First-principles data

Task: estimate the PET-OMat-S (machine-learned potential) result for W3NbSe5Te3 (space group P3m1) (remark: doubtful: it includes the strain energy of another functional's geometry).
Answer: formation energy -0.41 eV per atom

Q: What does DFT (PBE) give for the Rh-Mo-Al compound RhMoAl2 (space group P4/mmm)?
A: The formation energy is -0.50 eV per atom.

Task: estimate the PET-MAD-S 1.6 (machine-learned potential) result for tungsten trisulfide (WS3) (space group P4/nmm).
Answer: formation energy -0.15 eV per atom

Q: What does SevenNet-l3i5 (machine-learned potential) give for the lutetium scandium titanium oxide LuScTi2O7 (space group C2/m)?
A: The formation energy is -3.35 eV per atom.

Task: estimate the DFT (PBEsol) result for the Pd-Ni-Au-Sn compound PdNiAu2Sn4 (space group P-3m1).
Answer: formation energy -0.33 eV per atom

Q: What does DFT (PBEsol) give for Nb2CrCo3 (space group P63/mmc)?
A: The formation energy is -0.20 eV per atom.

Task: estimate the DFT-LDA result for PbSnPF (space group Amm2).
Answer: formation energy -0.63 eV per atom

Q: What does DFT (PBEsol) give for ordered ScIn0.5Ga0.5BN3 (space group C2)?
A: The formation energy is -0.74 eV per atom.

Q: What does DFT-LDA give for ScGe2SbTe5 (space group P3m1) (remark: doubtful: it includes the strain energy of another functional's geometry)?
A: The formation energy is -0.39 eV per atom.

Q: What does PET-OMat-S (machine-learned potential) give for ordered Mg0.75Hg0.25S (space group P3m1)?
A: The formation energy is -1.09 eV per atom.

Task: estimate the PET-OMat-S (machine-learned potential) result for Fe4CoNi (space group Pm).
Answer: formation energy 0.00 eV per atom

Task: estimate the MACE-MPA-0 (machine-learned potential) result for the manganese copper selenide Mn5CuSe6 (space group R-3) (remark: not the ground state).
Answer: formation energy -0.37 eV per atom

Task: estimate the DFT (PBE) result for the indium gallium selenide InGaSe3 (space group R3c).
Answer: formation energy -0.42 eV per atom

Task: estimate the PBE+U result for Eu3PtPd6B2 (space group R-3m).
Answer: formation energy -0.63 eV per atom

Task: estimate the SevenNet-l3i5+D3(BJ) (machine-learned potential) result for BaMgOTe (space group R3m).
Answer: formation energy -1.61 eV per atom

Task: estimate the DFT-LDA result for the strontium bismuth tantalum oxide Sr2BiTaO6 (space group P4/mmm).
Answer: formation energy -2.65 eV per atom